Simulation summary

Task: estimate the r2SCAN+rVV10 result for Pa2Se4I (Ima2).
Answer: total spin magnetic moment with spin-orbit coupling 0.85 μB per formula unit